DFT results

HfPt [P4/nmm]; WC; density of states within about 0.4 eV of the Fermi level 0.808 states/eV per atom
GaB2N2As [P3m1], on the lattice of GaB2N2P; LAK; density of states within about 0.4 eV of the Fermi level 0.102 states/eV per atom
La2CuZnSi2 [Amm2]; BEEF-vdW; density of states within about 0.4 eV of the Fermi level 0.665 states/eV per atom
WNi3Pt [Cm]; PBEsol; density of states within about 0.4 eV of the Fermi level 0.963 states/eV per atom; shear modulus (Hill average) 109.5 GPa; Young's modulus (Hill average) 290.1 GPa; highest zone-centre vibration of the computed cell 251.9 cm⁻¹; energy of mixing from WNi4 and WPt4 in the I4/m structure -29.64 meV/atom; Poisson's ratio (Hill average) 0.324
NbPt [P4/mmm]; PBEsol; density of states within about 0.4 eV of the Fermi level 0.617 states/eV per atom
PrCoCuB2 [F222]; r2SCAN; density of states within about 0.4 eV of the Fermi level 0.769 states/eV per atom; spin polarisation near the Fermi level 43.18 %; largest spin moment on one atom 2.112 μB
Sc4HfTaCo6 [I4/mmm]; PBEsol; density of states within about 0.4 eV of the Fermi level 0.720 states/eV per atom; spin polarisation near the Fermi level 10.27 %; largest spin moment on one atom 0.592 μB
Sc6Au4AlIn [I4/mmm]; r2SCAN; density of states within about 0.4 eV of the Fermi level 0.647 states/eV per atom
ZrSn3Se8 [P2/m], on the lattice of VSn3Se8; LDA; density of states within about 0.4 eV of the Fermi level 0.279 states/eV per atom
Zr4V3CrGe4 [C2/m], at 5 GPa; PBEsol; density of states within about 0.4 eV of the Fermi level 0.505 states/eV per atom
1T-TiSe2; rVV10; density of states within about 0.4 eV of the Fermi level 0.399 states/eV per atom; highest zone-centre vibration of the computed cell 282.6 cm⁻¹
ZrFe4Co [R3m]; r2SCAN; density of states within about 0.4 eV of the Fermi level 0.651 states/eV per atom; spin polarisation near the Fermi level -42.85 %; highest zone-centre vibration of the computed cell 394.6 cm⁻¹; largest spin moment on one atom 3.113 μB; energy of mixing from ZrCo5 and ZrFe5 in the F-43m structure -30.01 meV/atom